compound & space group & theory & remark & MgGe$_2$–CdGe$_2$ mixing energy (R$\bar{3}$m endmembers as reference) [meV atom⁻¹] \\
\hline
Mg3CdGe8 & R-3m & mBEEF & doubtful: it includes the strain energy of another functional's geometry & 8.186 \\